{"compound": "low-cristobalite SiO₂ (101) facet terminated by single silanols at 4.9/nm²", "system": "surface O atom (bonded to Si, and to Fe of the adsorbate; 0.3 Å below the adsorbate-free surface's top heavy atom) beside the adsorbed product of the step O-H* + Fe(iPr-amd)2 → O-Fe(iPr-amd)* + HiPr-amd (iPr-amd = N,N'-diisopropylacetamidinato), surface concentration Γ = 0.61 nm⁻²", "method": "PBEsol ΔSCF on r2SCAN+rVV10 geometries", "remark": "its lab check passed, but had no case like this; the product may have lower forms", "core-level O 1s binding energy (from the vacuum level of the adsorbate-free surface, calibrated to one measured line) [eV]": 535.99, "core-level O 1s binding-energy shift (relative to the substrate's own line) [eV]": -1.95}
{"compound": "amorphous HfO₂ surface with OH at an areal density of 6.7 nm⁻²", "system": "surface O atom (bonded to H and Hf, and to Ta of the adsorbate; donating an H bond to O; level with the adsorbate-free surface's top heavy atom) beside the adsorbed product of the step O-H* + Ta(NMe2)5 → O-Ta(NMe2)4* + HNMe2, surface concentration Γ = 0.84 nm⁻²", "method": "HSE06 ΔSCF on r2SCAN+rVV10 geometries", "remark": "its lab check passed, but had no case like this; one small patch, and a learned potential made the glass; the product may have lower forms", "core-level O 1s binding energy (from the vacuum level of the adsorbate-free surface, calibrated to one measured line) [eV]": 535.67, "core-level O 1s binding-energy shift (relative to the substrate's own line) [eV]": 1.32}